Calculated properties

When the V_Si–C complex in NbSi₂ (space group P6₂22) is calculated with RPBE on rescaled r²SCAN geometries (remark: not checked against measurements), the log10 of the vacancies per host atom needed to trap half of the C (100 °C) is -23.5, the log10 of the vacancies per host atom needed to trap half of the C (400 °C) is -13.3 and the log10 of the vacancies per host atom needed to trap half of the C (800 °C) is -8.6.
We ran PBEsol on rescaled r²SCAN geometries on the V_W–C complex in WSi₂ (space group I4/mmm) (remark: not checked against measurements) and found that its log10 of the vacancies per host atom needed to trap half of the C (100 °C) is -22.8, its log10 of the vacancies per host atom needed to trap half of the C (400 °C) is -12.6 and its log10 of the vacancies per host atom needed to trap half of the C (800 °C) is -7.8.
When vacancy-trapped carbon in Co (space group P6₃/mmc) (ferromagnetic) is calculated with r²SCAN on rescaled RPBE geometries (remark: not checked against measurements; this functional tends to overestimate metals' moments), the log10 of the vacancies per host atom needed to trap half of the C (100 °C) is -5.1, the log10 of the vacancies per host atom needed to trap half of the C (400 °C) is -3.3 and the log10 of the vacancies per host atom needed to trap half of the C (800 °C) is -2.4.